{"formula": "Ba3MnBi2O9", "sg": "P-3m1", "xc": "r²SCAN", "electronic DOS in a window of about ±0.4 eV centered on the Fermi energy [states/eV per atom]": 0.089, "spin polarization ratio near the Fermi energy [%]": 7.57, "maximum spin magnetic moment on a single atom [Bohr magnetons]": 2.893}
{"formula": "Sn6SiGe3", "sg": "Imm2", "case": "pressure: 0.5 GPa", "xc": "HSE06", "electronic DOS in a window of about ±0.2 eV centered on the Fermi energy [states/eV per atom]": 0.033}
{"formula": "NbTe2", "sg": "P63/mmc", "xc": "vdW-DF2", "electronic DOS in a window of about ±0.4 eV centered on the Fermi energy [states/eV per atom]": 0.684}
{"formula": "Co4Cu3Al", "sg": "Cm", "xc": "EAM (force field)", "Voigt–Reuss–Hill shear modulus [GPa]": 43.22, "Young's modulus (Voigt–Reuss–Hill average) [GPa]": 114.7, "Poisson's ratio (Voigt–Reuss–Hill average)": 0.326, "polycrystalline longitudinal elastic wave velocity v_l [km s⁻¹]": 4.620, "aggregate shear-wave velocity V_S [km s⁻¹]": 2.346, "Debye temperature from elastic constants [K]": 342.1}
{"formula": "TiO2(B)", "sg": "C2/m", "case": "-0.5% uniaxial strain along [100]", "xc": "r²SCAN", "computed band gap [eV]": 3.18, "expt.": "TiO2 (TiO2 (B), C2/m): band gap 3.0 eV (n-type)"}
{"formula": "carbon diselenide", "sg": "Pnma", "xc": "HSE06+D3", "computed direct gap E_g,dir [eV]": 3.425, "hole conductivity effective mass (directional harmonic mean) [m0]": 1.559}
{"formula": "Ti2BiSb3", "sg": "Fmm2", "xc": "r²SCAN", "atomic volume [Å^3/atom]": 22.3}
{"formula": "HfZr3Se12", "sg": "Cm", "case": "under uniaxial strain of -3% in the [010] direction", "xc": "SevenNet-0+D3(BJ) (machine-learned potential)", "atomic volume [Å^3/atom]": 22.2}
{"formula": "GeClBr", "sg": "C2/m", "case": "pressure: 4 GPa", "xc": "rev-vdW-DF2", "atomic volume [Å^3/atom]": 24.3}
{"formula": "AuSn2Sb3", "sg": "Cc", "xc": "PBEsol", "atomic volume [Å^3/atom]": 33.3}
{"formula": "C5H5BO4", "sg": "P21/c", "case": "ε_biax = +1.2% in the (001) plane", "xc": "r2SCAN+D3(BJ)-ATM", "hole conductivity effective mass (directional harmonic mean) [m0]": 2.526, "energy difference ΔE with respect to the unstrained lattice [meV per atom]": 0.237, "⟨σ_∥⟩ (tension positive) [GPa]": 0.342}
{"formula": "YTiF6", "sg": "Fm-3m", "case": "ε_biax = -1% in the (110) plane", "xc": "PBEsol", "atomic volume [Å^3/atom]": 17.3}
{"formula": "SrCaGeO4", "sg": "Cmcm", "xc": "MACE-MPA-0 (machine-learned potential)", "atomic volume [Å^3/atom]": 12.8}
{"formula": "BaCuTeF", "sg": "P4/nmm", "xc": "PET-OMAD-S (machine-learned potential)", "atomic volume [Å^3/atom]": 22.2}
{"formula": "GaAl5As6", "sg": "Pmm2", "case": "ε_biax = +2.4% in the (001) plane", "xc": "PBEsol", "length of lattice vector a [Å]": 4.116, "unit-cell parameter b [Å]": 12.35, "lattice parameter c [Å]": 5.528, "crystallographic density D_x [g cm⁻³]": 3.867, "average nearest-neighbor distance ⟨d_NN⟩ [Å]": 2.478, "d_min(Al–first shell) [Å]": 2.476}
{"formula": "In4Bi", "sg": "P-3m1", "case": "shear strain of +3.6% between the [0001] and [11-20] directions", "xc": "r2SCAN+D3(BJ)", "electronic DOS in a window of about ±0.2 eV centered on the Fermi energy [states/eV per atom]": 0.408}
{"formula": "KBe4As3", "sg": "P4/mmm", "xc": "HSE06", "computed direct gap E_g,dir [eV]": 1.528, "hole conductivity effective mass (directional harmonic mean) [m0]": 0.280}
{"formula": "Sc4BSb2", "sg": "I4/mmm", "case": "ε_biax = -1% in the (100) plane", "xc": "r²SCAN", "atomic volume [Å^3/atom]": 21.6}
{"formula": "Co4Ni", "sg": "Immm", "xc": "EAM (force field)", "K_0 [GPa]": 220}
{"formula": "BaCdMnO4", "sg": "Fmm2", "xc": "PBEsol", "remark": "doubtful: it relaxed to a cell whose proportions differ from the given one's by over 8%", "hole conductivity effective mass (directional harmonic mean) [m0]": 1.756, "maximum spin magnetic moment on a single atom [Bohr magnetons]": 2.551}
{"formula": "hafnium zirconate", "sg": "Pm", "xc": "r²SCAN", "K_0 [GPa]": 237}
{"formula": "SrYKSe3", "sg": "Cmcm", "xc": "r²SCAN", "hole conductivity effective mass (directional harmonic mean) [m0]": 0.659}
{"formula": "TaWS5", "sg": "C2/c", "case": "at 1.5 GPa", "xc": "PBEsol", "electronic DOS in a window of about ±0.4 eV centered on the Fermi energy [states/eV per atom]": 0.531}
{"formula": "Ta7Mo", "sg": "R-3m", "case": "under uniaxial strain of +3.6% in the [1-100] direction", "xc": "r²SCAN", "atomic volume [Å^3/atom]": 17.9}
{"formula": "Sr2ScIn3O8", "sg": "R-3m", "xc": "PBEsol", "remark": "doubtful", "hole conductivity effective mass (directional harmonic mean) [m0]": 2.191}
{"formula": "L12 FePd3", "sg": "Pm-3m", "case": "spins alternating (001) planes", "xc": "PBEsol", "total magnetic moment per atom [μ_B/atom]": 0.00, "expt.": "FePd3 (Cu3Au type, Pm-3m): saturation moment per atom 1 μB (approximate value)"}
{"formula": "Pb3Cd2S5", "sg": "I4/mmm", "case": "+1.5% biaxial strain in the (100) plane, other dimensions held", "xc": "HISS+SOC", "conduction-band effective mass [m0]": 0.22}
{"formula": "CoPt4Ni3", "sg": "I4/mmm", "case": "pressure: 1.5 GPa", "xc": "PBEsol", "atomic volume [Å^3/atom]": 12.8}
{"formula": "Fe3Cu5", "sg": "P2/m", "xc": "PBEsol", "remark": "doubtful", "atomic volume [Å^3/atom]": 11.4}
{"formula": "ThCuPO", "sg": "P4/nmm", "xc": "HSE06", "computed band gap [eV]": 0.00}
{"formula": "Sr4BiBr5", "sg": "C2/m", "xc": "PBEsol", "aggregate shear-wave velocity V_S [km s⁻¹]": 1.403, "Debye temperature from elastic constants [K]": 138.2}
{"formula": "wurtzite aluminium antimonide", "xc": "WC", "K_0 [GPa]": 54, "expt.": "AlSb (zincblende, F-43m): bulk modulus 57 GPa (EDXD)"}